Calculated properties

Crystal & Symmetry & System & Method & Remark & Result \\
\hline
AlH3(N(CH3)3) adsorbed on Al/Ir-terminated IrAl(110) precovered with 6.8 Cl per nm² & - & lateral cell area: 1.02 nm² & RPBE//rev-vdW-DF2 & the same calculation in rev-vdW-DF2 missed its lab check on clean surfaces; it may split as it lands & E$_{ads}$ (negative if bound) -1.86 eV; coverage-induced change in adsorption energy from the clean surface (positive if weaker) 0.89 eV \\
gallium zinc oxide (amorphous, 2 Ga per 1 Zn) & - & O atom (bonded to 2 Ga and 1 Zn at 1.79 to 1.96 Å), no defects, quench #3 & HSE06 on r2SCAN geometries & such values missed their lab check; a learned potential made the glass; the sign means little, as η is near 1 & C_Q(¹⁷O) 4.58 MHz \\
bare, distorted (100) surface of cubic TaN & - & Cl atom (bonded to Si, and to Ta of the surface; Cl-Si 2.50 Å, Cl-surface Ta 2.52 Å; one of 3 alike) of intact adsorbed Si2Cl6, adsorbed at an areal density of 0.65/nm² & PBEsol ΔSCF on r2SCAN+rVV10 geometries & its lab check passed, but had no case like this; the thin slab distorts; the surface is metastable, as it has a lower form; partly dissociated, with a bond stretched by over 18%; the slab is probably too thin, so it may be 0.4 eV off & BE(Cl 2p3/2) relative to the Fermi edge with single-line experimental calibration 199.05 eV \\
β-Si3N4 & P63/m & Pd on Si's site, charge -3, spin 1/2, about C1 symmetry, nucleus: Si with 4 N at 1.65 to 1.77 Å, 3.22 Å from the atom with the most spin & PBEsol on HSE06 geometries & - & integrated spin magnetization in the atom's Voronoi volume 0.008 electrons \\
amorphous 3:1:1 indium-gallium-zinc oxide & - & O atom (bonded to 2 In and 2 Zn; 3.75 Å from the defect) at an O vacancy (charge +2; the missing O was bonded to 2 In, 1 Ga and 1 Zn; nearest metals Zn at 2.3 Å, In at 2.5 Å, In at 2.7 Å, Ga at 2.9 Å and In at 3.1 Å) & r2SCAN & not checked against measurements; a learned potential made the glass; without the cell's charged background, about 0.2 eV higher per unit of positive charge; with the core hole its sign may differ & initial-state O 1s core-level binding energy shift relative to the O average in the defect-free film 0.37 eV; defect-induced initial-state shift in the O 1s binding energy of the same atom 0.30 eV \\
ferroelectric orthorhombic hafnia & - & substitutional indium on the hafnium site (InHf), net magnetization 1 μB (q = -2), 0 μB (q = -3) & HSE06 & one charge is never the lowest (negative U); the same atoms are lower as another defect; such barriers missed their lab check, and real ones can be far lower & height of the crossing point above the initial-state minimum in the configuration coordinate diagram, electron capture at q = -2 0.09 eV \\
alpha-quartz silica & P3$_{2}$21, #154 & silicon vacancy defect next to hydrogen at an interstitial site ($\mathrm{Vac_{Si}}$–$\mathrm{H_{i}}$), spin state with total moment 1 μB for defect charge -2 and 0 μB for defect charge -3, metastable form of the defect at charge -3 & HSE06 & one charge is never the lowest (negative U); an unsure charge correction; such energies were too low in their lab check & vertical optical ionization energy, electron to the conduction band, initial charge state -3 3.70 eV; vertical PL energy, valence band hole captured by the defect at q = -3 4.12 eV \\
pristine TiN(100) & - & ordered monolayer of the phosphonic acid C11H23O3P (R-PO(OH)2 → RPO3H* + ½ H2, R = undec-10-enyl), molecular coverage 4.48 nm⁻², 2 per periodic cell & rev-vdW-DF2 & this kind of calculation missed its lab check; such changes were mostly too negative & work function difference (coated minus uncoated) 0.70 eV \\
Ni at the Σ5 (001) twist grain boundary in bcc Mo & - & substituting for Mo, 1.01 solute atoms per nm² & PBEsol + Landauer transport & the same calculation in r2SCAN missed its lab check on pure metals' clean boundaries; may not be converged & change in specific resistance relative to the clean grain boundary -0.020 fΩ m²; AR 1.05 fΩ m²; mean electron reflection probability 57.2 %; areal Landauer conductance 0.5443 ×10¹⁵ S/m² \\
In-site vacancy near the interface of HfO$_{2}$ atop In-terminated InAs(001) & - & HfO$_{2}$ on the lower cation-terminated (001) side of InAs, interface 2, site 1.0 Å into the InAs with a coordination shell of 2 As and 2 O & r2SCAN & one site in one model; the defect moves or rebonds away from this site; includes a wider rearrangement of the stack; the same calculation in HSE06 missed its lab check & spacing of the (q/q−1) and (q+1/q) charge transition levels, U_eff = ε(q/q−1) − ε(q+1/q), at q = -1 1.06 eV; spacing of the (q/q−1) and (q+1/q) charge transition levels, U_eff = ε(q/q−1) − ε(q+1/q), at q = -2 -1.11 eV \\
substitutional defect Fe_Hf in an unsupported 1T-HfSe$_{2}$ sheet one monolayer thick & - & - & HSE06 & such values missed their lab check & (-/2-) thermodynamic transition level above the valence band edge 1.13 eV; (-/2-) thermodynamic transition level below the conduction band edge 0.24 eV; (-1/-2) charge transition level relative to the vacuum level -5.01 eV \\
gallium zinc oxide (amorphous, 1 Ga per 5 Zn) & - & Zn atom (bonded to 4 O; 3.91 Å from the defect) at an O vacancy holding one H (charge +1; as H on metal; the missing O was bonded to 4 Zn; nearest metals Zn at 1.8 Å, Zn at 1.9 Å, Zn at 2.6 Å, Zn at 2.7 Å and Zn at 3.1 Å) & r2SCAN & such values missed their lab check; a learned potential made the glass & electric quadrupole interaction constant C_Q(⁶⁷Zn) -46.4 MHz; η$_{Q}$ 0.25 \\